- wurtzite AlN, Be dopant on an Al site adjacent to a H interstitial defect, defect charge 0, point group C3v: HSE06 at r2SCAN's lattice bond length r(H–N) in the defect centre 1.012 angstrom, H···N distance from the defect H atom to the nearest acceptor it points toward 2.45 angstrom, average Be–N bond length over 3 bonds to the defect Be 1.719 angstrom